Relaxed structures from a DFT study of the reaction CH4* → CH3* + H* on Si-terminated C54-TiSi2(111) precovered with 10.3 CH3 per nm²

They can include metastable forms and reference structures, such as a clean host or a free molecule. Learned potentials proposed many of the starting structures, and made any amorphous part.

A slab (C14H42Si48Ti24), relaxed in rev-vdW-DF2 with the first 30 atoms held:
128
Lattice="11.8869 0 0 -3.2621 11.4608 0 0 0 25" pbc="T T F"
Si 0.07 2.651 6
Si 6.014 2.651 6
Si 2.945 6.471 6
Si 8.889 6.471 6
Si -0.123 10.292 6
Si 5.82 10.292 6
Si 3.042 1.896 6.934
Si 8.986 1.896 6.934
Si -0.026 5.716 6.934
Si 5.917 5.716 6.934
Si 2.849 9.536 6.934
Si 8.792 9.536 6.934
Ti 5.072 0.384 7.256
Ti 11.016 0.384 7.256
Ti 2.004 4.204 7.256
Ti 7.947 4.204 7.256
Ti -1.065 8.024 7.256
Ti 4.879 8.024 7.256
Ti -0.968 3.448 8.19
Ti 4.975 3.448 8.19
Ti 1.907 7.269 8.19
Ti 7.85 7.269 8.19
Ti -1.162 11.089 8.19
Ti 4.782 11.089 8.19
Si 1.062 1.936 8.512
Si 7.005 1.936 8.512
Si 3.937 5.757 8.512
Si 9.88 5.757 8.512
Si 0.868 9.577 8.512
Si 6.812 9.577 8.512
Si 4.036 1.155 9.435
Si 9.924 1.24 9.484
Si 0.941 5.024 9.464
Si 6.881 4.979 9.463
Si -2.12 8.774 9.467
Si 3.722 8.835 9.467
Si 8.586 11.08 9.625
Si 2.934 3.422 9.694
Si 5.775 7.234 9.678
Si 8.972 3.478 9.848
Si -0.056 7.277 9.79
Si 2.788 11.094 9.787
Si 5.584 10.29 10.411
Si 2.824 6.453 10.519
Si 5.866 2.596 10.638
Si -0.028 2.681 10.686
Si -0.157 10.268 10.691
Si 8.828 6.523 10.848
Ti 1.974 1.111 10.899
Ti 7.652 8.828 10.93
Ti 7.956 1.132 11.23
Ti 4.925 4.979 11.17
Ti -0.949 5.062 11.247
Ti 1.827 8.701 11.453
Ti 1.949 4.255 11.842
Ti 4.795 8.15 11.797
Si -2.322 10.325 11.776
Ti 4.872 0.261 11.887
Ti 10.918 0.546 11.864
Ti 7.663 4.108 11.897
Ti -1.101 8.032 11.932
Si 3.788 2.567 12.118
Si 6.839 6.673 12.257
Si 6.023 10.223 12.696
Si 3.089 6.473 12.92
Si 0.642 6.263 13.001
Si -0.405 2.978 13.089
Si 3.536 10.197 13.113
C 5.931 4.315 13.238
Si 9.146 2.093 13.302
Si 6.467 1.304 13.386
Si 9.61 4.498 13.424
H 5.564 3.312 13.5
H 2.193 0.145 13.596
H -2.249 8.134 13.589
H 3.932 0.545 13.793
C 3.107 3.157 13.838
H 6.925 4.416 13.768
H 5.295 5.03 13.773
Si 0.336 9.427 13.78
H 2.333 3.973 13.85
H 7.995 11.416 13.962
C 7.252 10.593 14.148
C -0.131 11.268 14.063
C 7.036 7.067 14.153
C -1.437 8.556 14.238
H 2.653 2.295 14.333
H 7.842 9.678 14.275
H 8.064 7.39 14.363
H 6.381 7.91 14.426
H 3.897 3.564 14.48
H 6.806 6.229 14.822
C 3.656 6.482 14.78
H -1.949 9.385 14.752
C 0.264 2.733 14.899
C 0.557 5.981 14.918
H 4.639 6.952 14.892
H 0.622 1.697 15.007
H -1.199 7.786 14.98
C 3.907 9.947 15.012
H -0.276 5.307 15.118
H 6.766 10.852 15.095
C 9.09 1.645 15.183
C 6.117 1.763 15.229
H 1.061 3.408 15.21
H 3.718 5.463 15.191
H 4.977 10.054 15.225
H -0.222 11.413 15.155
C 9.345 4.984 15.268
H 1.463 5.487 15.287
H 3.637 8.922 15.276
H 8.492 0.751 15.379
H 5.024 1.776 15.356
H 9.502 6.057 15.44
H 2.94 7.038 15.394
H 6.503 2.757 15.492
H 8.306 4.752 15.548
H 0.409 6.874 15.53
H 10.098 1.452 15.563
H -0.571 2.878 15.594
C 1.002 9.194 15.574
H 3.365 10.616 15.687
H 8.665 2.465 15.775
H 1.682 8.365 15.772
H 6.531 1.043 15.943
H 1.504 10.122 15.866
H 10.003 4.431 15.953
H 0.127 9.086 16.236
